Calculated properties

r2SCAN gives Zr_Hf-V_O in baddeleyite-type hafnium oxide (on the O site with 4 Hf neighbours at a mean 2.20 Å, net spin 1 μB at charge +1 and 0 μB at charge 0, in a metastable form at charge +1) (remark: the host also self-traps holes; such barriers missed their lab check, and real ones can be far lower) a classical capture barrier from the configuration-coordinate curves (hole capture at charge 0) of 1.19 eV and a Marcus capture barrier (hole capture at charge 0) of 1.10 eV.

HSE06 predicts that Nb on Si's site in alpha-quartz SiO2 (P3221) (net spin 1 μB at charge 0 and 2 μB at charge -1) (remark: such barriers missed their lab check, and real ones can be far lower) has a classical capture barrier from the configuration-coordinate curves (electron capture at charge 0) of 0.01 eV and a Marcus capture barrier (electron capture at charge 0) of 0.01 eV.